Calculated properties

orthorhombic titanium disilicide (#70), Ar substituting for Si, a < b < c axis setting by DFT-r2SCAN (remark: not checked against measurements) -> formation energy relative to the most stable Ar site in the extreme Ti-rich limit, where a native defect has zero formation energy 0.00 eV, formation energy relative to the most stable Ar site in the extreme Si-rich limit, where a native defect has zero formation energy 1.27 eV, formation energy relative to the most stable Ar site, at the midpoint of the chemical potential range 0.00 eV